First-principles data

DFT-HSE06 gives a substitutional Pd impurity at the Al site in w-aluminium nitride (charge -1, spin 1, about Cs symmetry, nucleus: Al with 4 N at 1.89 to 1.91 Å, 4.94 Å from the atom with the most spin) a ²⁷Al C_Q of 1.41 MHz, an electric field gradient asymmetry parameter of 0.07, a local spin population from Voronoi analysis of 0.005 electrons, a s-orbital spin population in the atom's PAW sphere of 0.001 electrons, an atomic p spin population ρ_p (PAW sphere) of 0.002 electrons and a d-orbital spin population in the atom's PAW sphere of 0.001 electrons.
r2SCAN on HSE06 geometries gives a substitutional Re impurity at the Al site in corundum (aluminum(III) oxide) (charge -1, spin 1/2, about C1 symmetry, nucleus: Al with 6 O at 1.81 to 1.98 Å, 3.47 Å from the atom with the most spin) a ²⁷Al C_Q of -4.08 MHz and a local spin population from Voronoi analysis of 0.003 electrons.